DFT results

- amorphous HfO₂ with 6.7 OH per 100 Å² of surface, reaction O-H* + HfCp2Cl2 → O-Hf(C5H5)2Cl* + HCl (HfCp2Cl2 = dichlorobis(cyclopentadienyl)hafnium) at a full inhibitor layer of bis(dimethylamino)dimethylsilane (bound by SiMe2(NMe2)2 + H* → SiC4H12N* + C2H7N; 1.7 per nm²), 1.19 nm² cell: r2SCAN+rVV10 (remark: not checked against measurements; from a constrained structure, not a true saddle; one patch of a glass that a learned potential made) ETS relative to the separated reactants 0.73 eV, activation barrier relative to the adsorbed state 1.40 eV, transition-state destabilization by the inhibitor (positive if raised), inhibited minus uninhibited surface at their respective best sites 1.29 eV
- amorphous SiO₂ with 4.1×10¹⁴ OH/cm², reaction O-H* + O-Mg(C5H5)* → (O)2Mg* + CpH (later ligand exchange; following O-H* + MgCp2 → O-Mg(C5H5)* + CpH; the grafted Mg is bonded to one O and one OH of the surface), 1.45 nm² cell: rev-vdW-DF2//r2SCAN+rVV10 (remark: r2SCAN+rVV10 missed its lab check on barriers; one patch of a glass that a learned potential made) forward reaction barrier, Ea,fwd 0.48 eV, reverse activation energy from the adsorbed products 0.38 eV, maximum uphill energy along the full pathway through desorption, from any state to any later one 1.31 eV
- a-InGaZnO₄ functionalized with OH at 6.9 groups/nm², Hf atom (in Cl2Hf; bonded to 2 Cl, and to 2 O of the surface) of the adsorbed product of the step O-H* + O-HfCl3* → (O)2HfCl2* + HCl (earlier: HfCl4 binds at O-H and loses Cl as HCl), coverage 0.86 per nm²: HSE06 ΔSCF on r2SCAN+rVV10 geometries (remark: not checked against measurements; one small patch, and a learned potential made the glass; the surface is metastable, as it has a lower form; the product may have lower forms; less sure for a transition metal in a compound) ΔEB(Hf 4f7/2) relative to Hf bound to 4 Cl in HfCl₄(g) -3.36 eV
- Ru(acetylacetonate)(CO)₂ adsorbate on the Ru(101̄1) slab, acac: acetylacetonate: rev-vdW-DF2 (remark: this method missed its lab check) formation energy (reference phases: Ru(s), CH₄(g), H₂O(g), H₂(g)) 5.60 eV
- Cu at the Σ13 (510) symmetric tilt boundary with a [001] tilt axis in bcc molybdenum, interstitial, 1.32 solute atoms per nm²: r2SCAN + Landauer transport (remark: this method missed its lab check on pure metals' clean boundaries; may not be converged) ΔRA relative to the clean boundary 0.019 fΩ m², RA 0.608 fΩ m², average reflection probability R 42.8 %, G/A (Landauer) 0.7053 ×10¹⁵ S/m²